Computed values

With MACE-MPA-0 (machine-learned potential), we obtain for YScAsSb (space group R3m, No. 160) a bulk modulus B of 70 GPa.
Calculations on SnVSe3Te (space group Cm, No. 8) with r²SCAN+D3(BJ) yield a spin polarisation in the vicinity of the Fermi level of 48.77 % and a largest local magnetic moment (spin contribution) of 1.656 μ_B.
With HSE06+D3, we obtain for C2MgN2Se2 (space group P21/c, No. 14) a cell volume per atom of 20.6 Å3/atom.
Calculations on SnFe5 (space group P4/mmm, No. 123) with r2SCAN meta-GGA yield a mass density of 8.226 g/cm^3, a mean nearest-neighbour (NN) spacing of 2.547 Å, a unit cell dimension a of 3.102 Å, a c-axis lattice parameter of 8.349 Å and a Sn-site bond length averaged over the 8 nearest neighbours of 2.742 Å.
Calculations on MoNbTi2Si4 (space group Pmmm, No. 47) with r2SCAN meta-GGA yield a density of states within about 0.2 eV of the Fermi energy of 0.483 states/eV per atom.
With r2SCAN meta-GGA, we obtain for MgGeBi2 (space group P4/mmm) (on the lattice of MgSnBi2) (remark: doubtful) a density of states within about 0.2 eV of the Fermi energy of 0.499 states/eV per atom and an average vF of 9.231 10⁵ m/s.
Calculations on Sr2GeO4 (space group I4/mmm, No. 139) with r2SCAN meta-GGA yield a strong-absorption onset (α = 10 μm⁻¹) of 4.653 eV, a reflectance at 589 nm of 10.79 %, a RI at 589 nm of 1.978, a k (589 nm) of 0.000, a RI at 193 nm of 2.430 and a k (193 nm) of 0.429.
Calculations on GaInSSe (space group R3m, No. 160) with CHGNet 0.3.0+D3(BJ) (machine-learned potential) yield a cell volume per atom of 24.6 Å3/atom.
With r2SCAN meta-GGA, we obtain for Ba3CdO4 (space group Cmmm) (on the lattice of Ba3SrO4) (remark: doubtful) a reciprocal of the direction-averaged inverse hole effective mass of 1.016 m₀.
Calculations on Sc2LuY3O9 (space group P3m1, No. 156) with r2SCAN meta-GGA yield a cell volume per atom of 12.6 Å3/atom.
Calculations on In2AuIrCd4 (space group P-6m2, No. 187) with r²SCAN+SOC yield a cell volume per atom of 20.7 Å3/atom.
With PBEsol+D3(BJ), we obtain for PbH3BrClF (space group Pnma, No. 62) a calculated energy gap of 2.52 eV.